DFT results

crystal & theory & interface energy [J/m²] \\
\hline
Si (111)–ScSi interface, with As segregated at the interface & DFT (r2SCAN) & 0.78 \\